Simulation summary

Al$_{3}$GaO$_{6}$ [P$\bar{1}$, #2]
functional: r²SCAN
maximum directional lattice thermal conductivity at 300 K from the Boltzmann transport equation with r2SCAN: 24.51 W/m·K

BiLa$_{2}$O$_{2}$ [Cmce, #64]
functional: r2SCAN+rVV10
magnetic moment per atom: 0.00 μ_B/atom